| Crystal | Symmetry | Method | Result |
|---|---|---|---|
| MgNiSnO4 | P4122 | r2SCAN | density 5.52 g/cm³; energy above competing phases 10 meV/atom; cohesive energy 4.98 eV/atom |
| Sr5Mn5O13 | P4/m | r2SCAN+U | density 5.40 g/cm³; energy above competing phases 4 meV/atom |
| Sc2Co5AlB2 | P4/mbm | r2SCAN | density 6.50 g/cm³; energy above competing phases -36 meV/atom; cohesive energy 5.27 eV/atom; states at Fermi level 0.24 per eV per atom |
| MgTe6O13 | R-3 | r2SCAN | density 5.76 g/cm³; energy above competing phases 1 meV/atom; cohesive energy 3.89 eV/atom |
| PaMnSi | Pnma | r2SCAN | density 9.65 g/cm³; energy above competing phases -14 meV/atom; cohesive energy 5.22 eV/atom; states at Fermi level 0.82 per eV per atom |
| NaYMnWO6 | P21 | r2SCAN+U | density 6.24 g/cm³; energy above competing phases -14 meV/atom |
| Th2Fe17 | R-3m | r2SCAN | density 8.75 g/cm³; energy above competing phases 13 meV/atom; cohesive energy 4.79 eV/atom; states at Fermi level 0.63 per eV per atom |
| ScAlCO | R-3m | r2SCAN | density 3.58 g/cm³; energy above competing phases 15 meV/atom; cohesive energy 6.43 eV/atom |
| Sr2O(CN2) | Pnma | r2SCAN | density 3.77 g/cm³; energy above competing phases 64 meV/atom; cohesive energy 5.52 eV/atom |
| ZnGaPS | R3m | r2SCAN | density 4.12 g/cm³; energy above competing phases 25 meV/atom; cohesive energy 3.39 eV/atom |
| Sr2YTaO6 (strontium yttrium tantalate) | I4/m | r2SCAN | density 6.36 g/cm³; energy above competing phases 16 meV/atom; cohesive energy 6.73 eV/atom |
| Nb3Cr3C | Fd-3m | r2SCAN | density 7.81 g/cm³; energy above competing phases 139 meV/atom; cohesive energy 5.45 eV/atom; states at Fermi level 0.19 per eV per atom |
| double perovskite Sr2CrNbO6 | - | r2SCAN+U | density 5.63 g/cm³; energy above competing phases -64 meV/atom |
| Ti2NbTl | P4/mmm | r2SCAN | density 8.81 g/cm³; energy above competing phases -12 meV/atom; cohesive energy 4.53 eV/atom; states at Fermi level 0.91 per eV per atom |
| GeMoO2 | P2/c | r2SCAN+U | density 6.15 g/cm³; energy above competing phases 210 meV/atom; states at Fermi level 0.14 per eV per atom |
| UCu2As2 | P-3m1 | r2SCAN | density 9.11 g/cm³; energy above competing phases -1 meV/atom; states at Fermi level 0.34 per eV per atom |
| BeAl2SiN4 | I-4 | r2SCAN | density 3.26 g/cm³; energy above competing phases 39 meV/atom; cohesive energy 5.83 eV/atom |
| Dy5Ni2Sb | I4/mcm | r2SCAN | density 9.12 g/cm³; energy above competing phases 11 meV/atom; states at Fermi level 0.76 per eV per atom |
| La3YO6 | R-3 | SCAN | density 5.76 g/cm³ |
| Mg5Te4S | Immm | r2SCAN | density 4.49 g/cm³; energy above competing phases 106 meV/atom; cohesive energy 3.14 eV/atom |
| ZnRhF6 | R-3 | r2SCAN | density 4.80 g/cm³; energy above competing phases -38 meV/atom; cohesive energy 3.57 eV/atom |
| LiFe8O12 | P1 | r2SCAN+U | density 4.84 g/cm³; energy above competing phases 12 meV/atom |
| TmNiAl2 | Cmcm | r2SCAN | density 6.86 g/cm³; energy above competing phases -37 meV/atom; states at Fermi level 0.39 per eV per atom |
| CdAlBiTe | R3m | r2SCAN+rVV10 | density 5.98 g/cm³; energy above competing phases 12 meV/atom; cohesive energy 2.78 eV/atom |